Computed values

Formula & Space group & Case & Theory & Remark & Result \\
\hline
amorphous indium gallium zinc oxide with an atomic ratio of In:Ga:Zn = 10:1:1 & - & O atom (bonded to 4 In; 2.90 Å from the defect) at interstitial H (charge -1; as a hydroxyl; nearest metals In at 2.6 Å, In at 2.6 Å, In at 2.7 Å, In at 2.8 Å and In at 3.1 Å) & HSE06 on r2SCAN geometries & such values missed their lab check; a learned potential made the glass; it may ionize in a larger cell; metals trap two of the electrons, and in HSE06 such forms are almost never as stable as charge +1 & quadrupole coupling C_Q of ¹⁷O 2.73 MHz \\
hexagonal carborundum & P63mc, #186 & niobium replacing silicon at the carbon-core 30° Shockley partial basal dislocation, 4H polytype, Burgers vector 1/3⟨1-100⟩, line along ⟨11-20⟩, glide plane (0001), core structure: glide set, with its core atoms paired along the line, one defect per 12.3 Å of line & r2SCAN meta-GGA & - & distance from Nb to its nearest atom (at the core, charge -1) 2.04 Å; Löwdin charge of Nb (at the core, charge -1) 1.24 e; distance of its best site from the core's centre (charge -1) 1.4 Å; excess Voronoi volume of its best site in the clean core (charge -1) 9.1 % \\
cubic ordered Ga0.875Al0.125As & F-43m, #216 & Zr on the Ga site, ordered alloy, 24g Wyckoff site, 4-fold As coordination, average bond length 2.46 Å & HSE06 hybrid DFT & this method missed its lab check & highest stable charge 1 e; lowest stable charge 0.00 e \\
amorphous In-Ga oxide (In:Ga = 1:1) & - & Ga atom (bonded to 5 O at 1.85 to 2.07 Å), defect-free, quenched sample 8 & r2SCAN with semicore states & such values missed their lab check; a learned potential made the glass & quadrupole coupling C_Q of ⁷¹Ga -13.9 MHz \\
non-crystalline In-Zn oxide of metal composition In:Zn = 5:1 & - & In atom (bonded to 6 O; 3.81 Å from the defect) at interstitial H (charge -1; as H on metal; nearest metals In at 1.9 Å, In at 1.9 Å, In at 3.1 Å, In at 3.3 Å and Zn at 3.4 Å) & LAK on r2SCAN geometries & such values missed their lab check, which had only other elements; a learned potential made the glass; usually not the lowest form at this charge & quadrupole coupling C_Q of ¹¹⁵In 216 MHz \\
alpha-cristobalite SiO2 (101) surface carrying 4.9 × 10¹⁴ single silanols/cm² & - & band of the bend of OH bonded to Si (mixed with the Si-O stretch of OH bonded to Si; motion of the slab's own bonds; 4 modes per cell) at the reacting site after the step O-SiMe3* + SiCl4 → O-SiCl3* + SiMe3Cl (earlier: SiMe3(NMe2) binds at O-H and loses NMe2 as HNMe2), lateral cell size 1.6 nm² & r2SCAN+rVV10 & the product may have lower forms & share of the named motion in the band 60 % \\
clean gold (111) surface & - & ordered monolayer of the sulfonic acid C4H10O3S (R-SO3H → RSO3* + ½ H2, R = butyl), packing density 4.58 molecules/nm², 1 per supercell & BEEF-vdW on rev-vdW-DF2 geometries & this kind of calculation missed its lab check; such changes were mostly too negative; without the herringbone reconstruction & change in work function on coating -1.37 eV \\
hydroxylated anatase TiO2(001), with 4.7 terminal OH per nm² & - & reaction OH* + AcOH → OAc* + H2O (surface group's replacement), 1.28 nm² cell & r2SCAN+rVV10 & the saddle covers only a later part of the step & H-O distance at the transition state (a bond that the reaction forms) 0.98 Å; Ti-O distance at the transition state (a bond that the reaction forms) 2.86 Å; O-H distance at the transition state (a bond that the reaction breaks) 1.74 Å; Ti-O distance at the transition state (a bond that the reaction breaks) 2.02 Å; lower bound on the transition state's imaginary frequency 50 cm-1 \\
dissociation of adsorbed HCl into Cl and H on the mixed Al/Rh-terminated (110) surface of RhAl at a precoverage of 6.9 Cl per nm² & - & simulation cell of 1.01 nm² in the surface plane & r2SCAN+rVV10//rev-vdW-DF2 & the same calculation in rev-vdW-DF2 missed its lab check on clean surfaces' barriers & reverse activation barrier from the separately adsorbed products 1.16 eV \\
non-crystalline In-Zn oxide of metal composition In:Zn = 1:5 & - & Zn atom (bonded to 4 O; 2.27 Å from the defect) at interstitial H (charge +1; as a hydroxyl; nearest metals Zn at 2.3 Å, Zn at 2.4 Å, Zn at 2.5 Å, Zn at 2.5 Å and Zn at 2.8 Å) & r2SCAN meta-GGA & not checked against measurements; a learned potential made the glass; without the cell's charged background, about 0.2 eV higher per unit of positive charge; with the core hole its sign may differ & initial-state Zn 1s binding-energy shift (relative to its element's mean in the defect-free film) -0.20 eV; initial-state Zn 1s binding-energy shift (relative to the same atom without the defect) 0.06 eV \\
the intermediate in the aqueous cleavage of the Si-H bond of Si(CH3)3-H (a cluster model of hydrogen-rich SiC or SiCO) by water & - & 3 further explicit waters, in pure water, direct path with no adduct; at this point: with the bond broken and a new group on the center & B3LYP-D4/C-PCM & - & Si-H distance (bond to the leaving group) 4.351 Å; Si-O distance (new bond) 1.757 Å; angle between the new bond and the bond to the leaving group 78 degrees \\
the reaction AlH(CH2CHCH2)* → Al(CH2CHCH2)* + H* on Al-terminated NiAl(100) & - & - & rev-vdW-DF2 & this method missed its lab check & activation barrier from the adsorbed reactant 0.43 eV \\